CeNF (R-3m) / sX-LDA / calculated band gap 2.26 eV
Ti8W (I4/mmm) / PBEsol+DMFT / calculated band gap 0.00 eV
silicon tetrahydride (I-43m) / RS-DDH / calculated band gap 10.48 eV
AgCu2Al4 (R-3m), at the lattice parameters of AgCu2Sn4 / DFT (r2SCAN) / calculated band gap 0.00 eV